First-principles data

r²SCAN-D4//ωB97X-D3(BJ) run on gas-phase ion-pair formation e⁻ + SiEt4 → SiEt3⁺ + C2H5⁻ + e⁻ (remark: not checked against measurements) finished: reaction threshold energy from thermochemistry at 0 K = 9.91 eV